crystal; space group; functional; bandwidth (BW) as a photodiode [GHz]; bandwidth-efficiency product [GHz]; photocurrent density at saturation [A/cm²]; quantum efficiency under 530 nm illumination [%]
AuCoO2; P63/mmc, #194; a photodiode's simulation (drift-diffusion, with HSE06's gap and AMSET on r2SCAN+U's bands); 36.02; 36.02; 3104.8; 100